Calculated properties

According to r²SCAN, hexagonal WMoN$_2$Br$_2$ (P$\bar{6}$m2) (external pressure of 20 GPa) has a density of states within about 0.2 eV of the Fermi level of 0.562 states/eV per atom.

According to AM05, cubic CaCd$_4$La (F$\bar{4}$3m) has a density of states within about 0.2 eV of the Fermi level of 0.493 states/eV per atom.

At the GGA-PBEsol level, A15 V3Pb (Pm-3n) shows a density of states within about 0.2 eV of the Fermi level of 1.404 states/eV per atom.

At the GGA-PBEsol level, Au3InSn (P2/m) shows a density of states within about 0.2 eV of the Fermi level of 0.297 states/eV per atom.

At the GGA-PBE level, hexagonal TiMoN$_2$ (P$\bar{6}$m2) ((0001) biaxial strain, ε = -0.8%) shows a density of states within about 0.2 eV of the Fermi level of 0.324 states/eV per atom, a mean Fermi velocity of 2.077 10⁵ m/s, an energy relative to the unstrained cell of 2.851 meV/atom and a mean in-plane stress, positive in tension of -5.805 GPa.

According to r²SCAN, FeRu (Pm-3m) (remark: not the ground state) has a density of states within about 0.2 eV of the Fermi level of 1.068 states/eV per atom, a mean Fermi velocity of 3.170 10⁵ m/s, a spin polarisation near the Fermi level of 72.72 % and a largest spin moment on one atom of 3.150 μB.

At the PW91 level, tetragonal GeInSbSe$_4$ (I$\bar{4}$m2) (in the GeBiSbSe$_4$ lattice) (remark: doubtful) shows a density of states within about 0.2 eV of the Fermi level of 0.223 states/eV per atom.

According to LDA, hexagonal WMo$_3$N$_4$ (P$\bar{6}$m2) has a density of states within about 0.2 eV of the Fermi level of 0.353 states/eV per atom.